Compound & Space group & Method & Spin polarisation of the current, negative for the minority spin [%] & Root-mean-square Fermi velocity [10⁵ m/s] & Lowest plasma frequency of any direction [eV] & Resistivity times mean free path [10⁻¹⁶ Ω m²] & Resistivity times mean free path, along the best axis [10⁻¹⁶ Ω m²] & Resistivity times mean free path, along the worst axis [10⁻¹⁶ Ω m²] \\
\hline
RhTe & P63/mmc & r2SCAN+rVV10 & 0.00 & 6.64 & 5.20 & 11.0 & 8.8 & 12.5 \\